Formula; Space group; System; Method; Remark; Result
interstitial Pt in amorphous Si₂N₂O; -; q = -1, midgap Fermi level, mean over the most stable site in each supercell; HSE06 on r2SCAN geometries; "not checked against measurements; a learned potential made the glass"; solution energy (against a free Pt atom) -2.44 eV
Cu; Fm-3m; cleavage through a sheet of Sc on Cu sites in the (100) plane, 3.92 Sc per nm² or 1 per 4 primitive cells of the plane, neutral cell, cut between atomic planes 1.79 Å apart; r²SCAN; not checked against measurements; "change in the rigid work of separation per Sc atom (from the pure crystal's) -0.13 eV; peak traction (in rigid separation) 21.9 GPa; relative change in the peak traction (from the pure crystal's) -6.9 %"
Si₀.₅Ge₀.₅(100)(2×1) with two H per dimer (one on each atom); -; etch step (*Ge)(*Si)(*SiH)Ge(OH) + H2O(g) → (*Ge)(*SiH)Ge(OH)2 + *SiH (H2O breaking the Ge-Si back bond), at the Ge initially bonded to O (1.81 Å), Si (2.40 Å), Si (2.48 Å) and Ge (2.45 Å), breaking its 2.40 Å bond, 1.22 nm² cell; r2SCAN+rVV10; one random arrangement of the alloy; "zero-point correction to the activation barrier (from the adsorbed state) -0.11 eV; zero-point correction to the transition-state energy (relative to the separated reactants) -0.04 eV; zero-point correction to the adsorption energy before reaction 0.07 eV; zero-point correction to the reaction energy (from the separated reactants to the product) 0.01 eV"
Ni substituting for Co at the coincidence interface of Si-terminated CoSi₂(111) with β-Si₃N₄(0001); -; one solute per 0.49 nm² of interface, lattice-matched at 4:1 surface cells with a 0° twist, mismatch strain of -1.2% and -1.2% taken up by Si₃N₄; PBEsol; "the same calculation in r2SCAN missed its lab check; an idealized interface, with no sites tried inside the Si3N4; depends on the coverage, as the cell is narrow; the fracture surfaces are metastable"; Rice-Wang change in the work of separation per solute atom (negative if embrittling) (solute on the CoSi2 fracture surface) -0.03 eV